With MS2, we obtain for a (111)-oriented fluorite-type PtSn2 surface (Fm-3m) (15.1 Å thin film) a work function φ of 4.22 eV. Calculations on a (10-10)-oriented 2H-aluminum phosphide surface (10.0 Å thin film) with PBEsol+D3 (remark: doubtful: it includes the strain energy of another functional's geometry) yield a surface energy per unit area of 1.02 J m⁻².